Simulation summary

compound; space group; theory; volume per atom [Å³/atom]
Be2ZnCd3SSe5; P3m1; DFT (PBE); 23.7